crystal  symmetry  method  remark  result
orthorhombic Co3NiCu2In2  Fmmm  PET-OMat-S (machine-learned potential)  doubtful: the cell and its end members may not have kept one structure  energy of mixing from Ni2CuIn and Co2CuIn in the P4/mmm structure 10.52 meV/atom
IrRhIn2  P4/mmm  GGA-PBEsol  -  formation energy -0.2 eV per atom